The Zr_Hf–Va_O center in monoclinic HfO2 [P21/c] (charge +1, spin 1/2, on the O site with 3 Hf at a mean 2.08 Å, about C1 symmetry, nucleus: O with 4 Hf at 2.10 to 2.29 Å, 6.01 Å from the atom with the most spin) was studied in HSE06, where its ¹⁷O hyperfine coupling (A_xx + A_yy + A_zz)/3 equals -12.6 MHz, its ¹⁷O anisotropic hfi parameter (A∥ − a)/2 equals -1.38 MHz, its ¹⁷O quadrupolar coupling constant C_Q equals -1.05 MHz, its quadrupolar asymmetry parameter η_Q equals 0.49, its Voronoi atomic spin population ρ equals 0.010 electrons and its site-projected net spin of s character (PAW sphere) equals 0.001 electrons. F on O's site next to N on O's site in θ-Al2O3 [C2/m] (charge +1, spin 1/2, on the O site with 3 Al at a mean 1.83 Å and the O site with 3 Al at a mean 1.79 Å, about C1 symmetry, nucleus: O with 3 Al at 1.73 to 1.90 Å, 2.84 Å from the atom with the most spin) was studied in HSE06, where its ¹⁷O hyperfine coupling (A_xx + A_yy + A_zz)/3 equals -5.94 MHz, its ¹⁷O anisotropic hfi parameter (A∥ − a)/2 equals -4.42 MHz, its ¹⁷O quadrupolar coupling constant C_Q equals 3.62 MHz, its quadrupolar asymmetry parameter η_Q equals 0.29, its Voronoi atomic spin population ρ equals 0.025 electrons and its site-projected net spin of s character (PAW sphere) equals 0.001 electrons. The N_O–Y_Zr center in monoclinic ZrO2 [P21/c] (charge +1, spin 1/2, on the O site with 3 Zr at a mean 2.09 Å, about C1 symmetry, nucleus: O with 1 N at 1.38 Å and 3 Zr at 2.29 to 2.32 Å, 1.38 Å from the atom with the most spin) was studied in HSE06, where its ¹⁷O hyperfine coupling (A_xx + A_yy + A_zz)/3 equals -13.3 MHz, its ¹⁷O anisotropic hfi parameter (A∥ − a)/2 equals -23.3 MHz, its ¹⁷O quadrupolar coupling constant C_Q equals -11.5 MHz, its quadrupolar asymmetry parameter η_Q equals 0.47, its Voronoi atomic spin population ρ equals 0.126 electrons and its site-projected net spin of s character (PAW sphere) equals 0.002 electrons. Within HSE06, Ir_Ge in rutile GeO2 (charge 0, spin 1/2, about D2h symmetry, nucleus: O with 3 Ge at 1.86 to 1.92 Å, 3.47 Å from the atom with the most spin, mean of 4 alike) is found to have a ¹⁷O hyperfine coupling (A_xx + A_yy + A_zz)/3 of 0.91 MHz, a ¹⁷O anisotropic hfi parameter (A∥ − a)/2 of 0.25 MHz, a ¹⁷O quadrupolar coupling constant C_Q of 7.99 MHz, a quadrupolar asymmetry parameter η_Q of 0.04, a Voronoi atomic spin population ρ of 0.001 electrons and a PAW-sphere p spin population of the atom of 0.001 electrons.